DFT results

| Compound | Symmetry | Functional | Result |
|---|---|---|---|
| TiRh4Pt4 | #8 | r2SCAN meta-GGA | electrons per atom (filled shells, Ti 3d) 2.7; band centre from the Fermi level (filled shells, Ti 3d) -2.64 eV; electrons per atom (filled shells, Rh 4d) 8.2; band centre from the Fermi level (filled shells, Rh 4d) -2.75 eV; electrons per atom (filled shells, Pt 5d) 8.9; band centre from the Fermi level (filled shells, Pt 5d) -3.82 eV |
| Ni3Pt | #139 | r2SCAN meta-GGA | states at the Fermi level per eV per atom of its element (Ni 3d) 1.27; states at the Fermi level per eV per atom of its element (Pt 5d) 0.50 |